cubic perovskite BaMoO3 (Pm-3m), Sn(Mo) defect, 1 in 8
functional: optPBE-vdW
remark: doubtful: it includes the strain energy of another functional's geometry
substitutional energy: 2.16 eV

tetragonal Sn6Ge2TeSe7 (I4/mmm)
functional: r2SCAN meta-GGA
ρ_calc: 6.011 g/cm³
mean nearest-neighbour distance: 2.927 Å
length of lattice vector a: 5.972 Å
cell parameter along the c axis: 23.83 Å
average nearest-neighbor distance around Te (CN = 6): 3.006 Å
average nearest-neighbor distance around Se (CN = 6): 2.981 Å

tetragonal CrPt6Ga (P4/mmm), Pb(Ga) defect, 1 in 4
functional: BEEF-vdW
density of states within about 0.4 eV of the Fermi energy: 0.955 states/eV per atom
degree of spin polarisation around E_F: 42.54 %
total spin magnetic moment of the cell: 11.1 μB
maximum spin magnetic moment on a single atom: 2.882 μB

trigonal CaAu2AgAl2 (P-3m1)
functional: r2SCAN meta-GGA
computed band gap: 0.00 eV

monoclinic Li3LaAt6 (C2), v(Li)^{0} defect (site 2 of 3), 30-atom cell, from the pure elements
functional: r2SCAN meta-GGA
ΔE_f: 3.20 eV

monoclinic Sc2Ir3Rh3B4 (P2/m), Fe(Ir) defect (site 1 of 2), 1 in 6
functional: HSE06 hybrid DFT
density of states within about 0.4 eV of the Fermi energy: 0.184 states/eV per atom

cubic Ba4Cu3O6Se (Im-3m)
functional: AM05
density of states within about 0.4 eV of the Fermi energy: 0.176 states/eV per atom

monoclinic NaMoO3F (P21/m)
functional: r2SCAN meta-GGA
length of lattice vector a: 6.492 Å
lattice parameter b: 3.679 Å
cell parameter along the c axis: 7.211 Å
ρ_calc: 3.845 g/cm³
mean nearest-neighbour distance: 1.911 Å
β angle of the conventional unit cell: 111.2 °

Zr8In2C3N3 (P-3m1), neutral In vacancy, 48-atom cell
functional: HSE06 hybrid DFT
density of states within about 0.4 eV of the Fermi energy: 0.281 states/eV per atom

monoclinic Ba4GeTeI2 (P2/m)
functional: HSE06 hybrid DFT
computed maximum bandgap in the neighbourhood of the Fermi energy: 0.419 eV
computed electronic gap between occupied and empty levels: 0.419 eV

rhombohedral Pb2CdSnTe4 (11-20) (R3m), 4.5 Å film
functional: GGA-PBEsol
surface energy per unit area: 0.21 J/m^2

hexagonal BaAuSn (P-6m2)
functional: r2SCAN meta-GGA
remark: doubtful: it relaxed to a cell whose proportions differ from the given one's by over 8%
elastic stiffness c13: 38.94 GPa
elastic stiffness c33: 31.07 GPa
elastic stiffness c44: 20.74 GPa
ν_VRH: 0.335
isotropic aggregate V_P: 2.685 km s⁻¹
aggregate shear-wave velocity V_S: 1.337 km s⁻¹

Mn3Ga, (10-10) film, about 9 Å thick, with Zn for the outermost Ga
functional: GGA-PBEsol
remark: doubtful
mean nearest-neighbour distance: 2.428 Å
thickness d from the bottommost to the topmost atom: 7.693 Å
substituent–host nearest-neighbor distance in the film: 2.542 Å

TaNbV2O6 (R3), Zr substituting for Ta, 1 in 4
functional: PBEsol+DMFT
long-time d-shell moment in the paramagnet (maximum over sites): 2.354 μB
largest unscreened (instantaneous) d-shell local moment: 2.602 μB

YNiAl5 (P4/mmm)
functional: r2SCAN+SOC
density of states within about 0.4 eV of the Fermi energy: 0.304 states/eV per atom

tetragonal Sr2Pt4GaAl3 (P-4m2)
functional: r2SCAN+D3(BJ)-ATM
density of states within about 0.4 eV of the Fermi energy: 0.441 states/eV per atom